According to rev-vdW-DF2, Th3P2N2 (R-3m) has a ρ of 8.74 g/cm^3 and an energy relative to competing phases of -69 meV atom⁻¹.
According to r2SCAN+rVV10, In4YLi3 (Im-3m) has a ρ of 5.37 g/cm^3, an energy relative to competing phases of 58 meV atom⁻¹, an atomisation energy per atom of 2.87 eV/atom and a DOS(EF) of 0.39 per eV per atom.
At the r2SCAN meta-GGA level, AlBaGeF (P4/nmm) shows a ρ of 4.81 g/cm^3, an energy relative to competing phases of -24 meV atom⁻¹, an atomisation energy per atom of 4.50 eV/atom and a DOS(EF) of 0.12 per eV per atom.
At the r2SCAN meta-GGA level, Sc5S2 (C2/c) shows a ρ of 3.38 g/cm^3, an energy relative to competing phases of 95 meV atom⁻¹, an atomisation energy per atom of 4.84 eV/atom and a DOS(EF) of 0.83 per eV per atom.
According to r2SCAN meta-GGA, SnCuHf (P63mc) has a ρ of 10.88 g/cm^3, an energy relative to competing phases of -12 meV atom⁻¹, an atomisation energy per atom of 4.80 eV/atom and a DOS(EF) of 0.33 per eV per atom.
According to r2SCAN+rVV10, Mg2P2Se6 (R-3) has a ρ of 4.06 g/cm^3, an energy relative to competing phases of -94 meV atom⁻¹ and an atomisation energy per atom of 3.42 eV/atom.
At the r2SCAN meta-GGA level, BiLa3O7 (Cmcm) shows a ρ of 6.96 g/cm^3, an energy relative to competing phases of -62 meV atom⁻¹ and an atomisation energy per atom of 6.02 eV/atom.
At the r2SCAN meta-GGA level, orthorhombic SnAg3 shows a ρ of 9.74 g/cm^3, an energy relative to competing phases of 19 meV atom⁻¹, an atomisation energy per atom of 2.94 eV/atom and a DOS(EF) of 0.26 per eV per atom. When SnAg3 (Pmmn) is measured, the density is 9.93 g/cm³ (Cu3Ti type (oP8)).
At the r2SCAN meta-GGA level, double perovskite NbLa2LiO6 shows a ρ of 6.10 g/cm^3, an energy relative to competing phases of 5 meV atom⁻¹ and an atomisation energy per atom of 6.61 eV/atom.
According to r2SCAN meta-GGA, VSc3O6 (R-3) has a ρ of 4.08 g/cm^3, an energy relative to competing phases of 10 meV atom⁻¹ and an atomisation energy per atom of 6.93 eV/atom.
According to r2SCAN+U, WFeNdNaO6 (P21) has a ρ of 6.89 g/cm^3 and an energy relative to competing phases of -14 meV atom⁻¹.
According to r2SCAN+rVV10, Sc2BiTe (P63/mmc) has a ρ of 6.79 g/cm^3, an energy relative to competing phases of 12 meV atom⁻¹, an atomisation energy per atom of 4.49 eV/atom and a DOS(EF) of 0.61 per eV per atom.
At the r2SCAN+rVV10 level, Sn2InS4 (Cmmm) shows a ρ of 4.79 g/cm^3, an energy relative to competing phases of 56 meV atom⁻¹, an atomisation energy per atom of 3.68 eV/atom and a DOS(EF) of 0.26 per eV per atom.
At the r2SCAN meta-GGA level, SrO2 (Immm) shows a ρ of 4.35 g/cm^3, an energy relative to competing phases of 23 meV atom⁻¹ and an atomisation energy per atom of 4.55 eV/atom. Experimentally, SrO2 (tetragonal, I4/mmm) has a density of 4.71 g/cm³ (X-ray density).
According to r2SCAN+U, pyroxene-type iron metagermanate has a ρ of 5.11 g/cm^3 and an energy relative to competing phases of 8 meV atom⁻¹.
According to r2SCAN meta-GGA, RhHfGe (Pnma) has a ρ of 12.02 g/cm^3, an energy relative to competing phases of -83 meV atom⁻¹, an atomisation energy per atom of 6.19 eV/atom and a DOS(EF) of 0.64 per eV per atom.
According to r2SCAN+U, Fe2Ba3TeO9 (P63/mmc) has a ρ of 6.45 g/cm^3 and an energy relative to competing phases of 41 meV atom⁻¹.
According to r2SCAN meta-GGA, RhNiSc4 (I422) has a ρ of 4.85 g/cm^3, an energy relative to competing phases of 42 meV atom⁻¹, an atomisation energy per atom of 4.86 eV/atom and a DOS(EF) of 1.11 per eV per atom.
At the r2SCAN+rVV10 level, orthorhombic dicalcium germanide shows a ρ of 3.09 g/cm^3, an energy relative to competing phases of -75 meV atom⁻¹ and an atomisation energy per atom of 3.57 eV/atom.
At the r2SCAN+rVV10 level, double perovskite Cs2AgAsCl6 (Fm-3m) shows a ρ of 3.97 g/cm^3, an energy relative to competing phases of -5 meV atom⁻¹ and an atomisation energy per atom of 3.07 eV/atom.
At the r2SCAN meta-GGA level, NiAs-type SnCu shows a ρ of 8.14 g/cm^3, an energy relative to competing phases of 10 meV atom⁻¹, an atomisation energy per atom of 3.54 eV/atom and a DOS(EF) of 0.31 per eV per atom.
At the r2SCAN+rVV10 level, TaSbO5 (C2/c) shows a ρ of 7.51 g/cm^3, an energy relative to competing phases of 19 meV atom⁻¹ and an atomisation energy per atom of 5.94 eV/atom.
At the r2SCAN meta-GGA level, Sn4InAg3Ba2 (P-4m2) shows a ρ of 7.16 g/cm^3, an energy relative to competing phases of 0 meV atom⁻¹, an atomisation energy per atom of 3.24 eV/atom and a DOS(EF) of 0.43 per eV per atom.
According to r2SCAN meta-GGA, monoclinic indium digermanate has a ρ of 5.64 g/cm^3, an energy relative to competing phases of 12 meV atom⁻¹ and an atomisation energy per atom of 4.75 eV/atom.